crystal & symmetry & theory & γ$_{surf}$ [J m-2] \\
\hline
TaZnGa$_2$(1 1 1) & P4/mmm, No. 123 & DFT-PBEsol & 0.8 \\